{"compound": "α-quartz SiO2", "space_group": "P3_221", "system": "defect pair of substitutional B on the Si site and substitutional Zr on the Si site, lowest formation energy configuration for each q", "method": "DD-r2SCAN", "remark": "the supercell may bias an open shell's anisotropy; not checked against measurements", "algebraically smallest eigenvalue of Pij, the elastic dipole tensor, in the 0 charge state (positive if the crystal expands) [eV]": -7.9, "intermediate eigenvalue of the elastic dipole tensor in charge state 0 (positive for lattice expansion) [eV]": 2.3, "largest principal value of the elastic dipole tensor in charge state 0 (positive for lattice expansion) [eV]": 8.2}
{"compound": "4H-SiC", "system": "defect pair of substitutional Be on the Si site and substitutional Ti on the Si site, 4H polytype, charge -1, spin 1/2, on the hexagonal site of Si and the quasi-cubic site of Si, about C1 symmetry, nucleus: Be with 3 C at 1.82 to 1.84 Å, part of the defect, 2.25 Å from the atom with the most spin", "method": "PBEsol on HSE06 geometries", "isotropic hyperfine coupling constant for ⁹Be [MHz]": 0.44, "axial hyperfine constant (A∥ − a_iso)/2 of the ⁹Be nucleus [MHz]": -1.14, "⁹Be nuclear quadrupolar coupling constant CQ [MHz]": 1.39, "atomic spin population (Voronoi partitioning) [electrons]": 0.049}
{"compound": "Mo", "space_group": "Im-3m", "system": "substitutional Ir on the Mo site at the 1/2⟨111⟩ 71° mixed dislocation, slip vector 1/2⟨111⟩ on (110), line sense along ⟨111⟩, one defect per 8.1 Å of dislocation length", "method": "PBEsol", "remark": "the same calculation in r2SCAN missed its lab check in other metals", "dislocation binding energy Eb (Eb > 0 means attraction) [eV]": 0.86}
{"compound": "zinc-blende GaAs", "space_group": "F-43m", "system": "substitutional Cr on the Ga site, 0 charge state, S = 3/2, near-C3v symmetry", "method": "PBEsol on HSE06 geometries", "sum of As atomic spin populations [electrons]": -0.37, "sum of Cr atomic spin populations [electrons]": 3.25, "sum of Ga atomic spin populations [electrons]": 0.13}
{"compound": "GaAl3P4", "space_group": "P-43m", "system": "substitutional Mo on the Ga site, ordered compound, μi set to the pure elements", "method": "rev-vdW-DF2 with HSE06 band edges", "remark": "not checked against measurements", "formation energy with the Fermi level at midgap [eV]": 2.77, "lowest-formation-energy charge state at midgap [e]": 1}
{"compound": "amorphous HfO2/monolayer WS2 stack", "system": "Hf atom (bonded to 1 F at 1.91 Å and 6 O at 2.00 to 2.70 Å; bonded to the added F; 3.2 Å into the amorphous HfO2 from the interface) at an O dangling bond (backed by one Hf) with F in place of the O (charge 0; 1.5 Å into the amorphous HfO2 from the interface) in a stack", "method": "PBEsol ΔSCF on HSE06+D3(BJ) geometries", "remark": "atoms' shifts narrowly missed their lab check; one small model of the interface; the frozen core made Hf's shifts 21% too large in test molecules", "Hf 4f XPS peak shift toward higher binding energy from the average position inside the amorphous HfO2 before the defect is introduced [eV]": 0.27, "Hf 4f initial-state shift with respect to the average binding energy in the interior of the amorphous HfO2 without the defect [eV]": 0.11, "final-state relaxation component of the hafnium 4f photoemission shift from the average line inside the amorphous HfO2 before the defect is introduced [eV]": 0.16}
{"compound": "an O vacancy with added N near the interface of amorphous HfO2 on amorphous In3GaZn2O8", "system": "0.5 Å into the amorphous In3GaZn2O8 from interface 1", "method": "TASK", "remark": "one site in one model; a metastable level in HSE06; the glass itself may hold the carrier; the passivant doesn't stay bonded at the defect; the defect moves or rebonds away from this site; includes a wider rearrangement of the stack; its depth differs with its charge; the same calculation in HSE06 missed its lab check", "thermodynamic transition level ε(+4/+3) relative to the valence band maximum of amorphous In3GaZn2O8 [eV]": 0.14}
{"compound": "amorphous oxide of Ga and Zn in the atomic ratio 5:1", "system": "nearest metal to an H on metal at an O vacancy holding one H (charge -1; with two electrons trapped on metals)", "method": "HSE06 on r2SCAN geometries", "remark": "such values missed their lab check; a learned potential made the glass", "mean absolute ⁶⁷Zn NQCC (C_Q) across 4 sites where that atom is Zn [MHz]": 22.7, "lowest absolute value of C_Q(⁶⁷Zn) across 4 Zn-occupied sites [MHz]": 14.1, "4-site maximum of the magnitude of C_Q = eQV_zz/h for Zn-67 where the atom in question is Zn [MHz]": 29.2, "standard deviation (1σ) of the magnitude of the ⁶⁷Zn quadrupolar coupling constant C_Q over 4 Zn sites [MHz]": 7.2}
{"compound": "CoSi2", "space_group": "Fm-3m", "system": "migration of the O interstitial, O2 pressure of 1 bar, dilute limit assumed, compound phases excluded", "method": "RPBE + harmonic transition-state theory on rescaled r2SCAN geometries and vibrations", "remark": "not checked against measurements; one saddle of the network is mostly a move of host atoms, with an assumed prefactor; one hop wasn't confirmed by a DFT saddle, so a barrier may be higher; beyond the dilute limit, so only a formal value", "log₁₀[Φ/(atoms m⁻¹ s⁻¹)] at 100 °C": 12.8, "log₁₀[Φ/(atoms m⁻¹ s⁻¹)] at 400 °C": 15.3, "log₁₀[Φ/(atoms m⁻¹ s⁻¹)] at 800 °C": 16.5}
{"compound": "NiCp2 adsorbed on Ni/Si-terminated NiSi(111) precovered with 5.2 Cl per nm²", "system": "1.54 nm² cell", "method": "RPBE//rev-vdW-DF2", "remark": "the same calculation in rev-vdW-DF2 missed its lab check on clean surfaces; the layer rearranges into a higher form than its reference, and a lower one may exist; the search may have missed a lower arrangement of the layer", "ΔE_ads (negative for stable adsorption) [eV]": 0.48, "adsorption energy relative to that on the clean surface (positive = destabilized) [eV]": 1.15}
{"compound": "near-interface oxygen vacancy in the HfO2/In-terminated InP(001) stack", "system": "2.1 Å into the amorphous HfO2 from interface 1, the upper cation-terminated (001) face of InP against HfO2, at a site bonded to 3 Hf, Fermi level at the VBM of InP, against O2 molecules", "method": "HISS", "remark": "one site in one model; includes a wider rearrangement of the stack; the carrier is trapped on other atoms nearby; not converged with the cell's size; not checked against measurements", "defect formation energy in charge state 0 [eV]": 4.23}
{"compound": "reaction Zr(N(CH3)2)3Cp(g) + 4 Al(C2H5)3(g) → ZrAl3(s) + Al(C2H5)2Cp(g) + 3 CH3NCH2(g) + 10 C2H4(g) + 13/2 H2(g)", "method": "RPBE//rev-vdW-DF2", "remark": "this method missed its lab check, putting depositions too far uphill", "reaction energy (electronic) [eV]": 10.78, "free energy change of the reaction at 200 °C, 1 bar of each gas [eV]": -0.80, "free energy change of the reaction at 300 °C, 1 bar of each gas [eV]": -2.82, "free energy change of the reaction at 400 °C, 1 bar of each gas [eV]": -4.82}